First-principles data

ZrTiSnSiO8 [I-4m2] / PBEsol (remark: doubtful: it includes the strain energy of another functional's geometry) / formation energy referenced to the I-4m2 phases of Zr2SnSiO8 and Ti2SnSiO8 37.35 meV/atom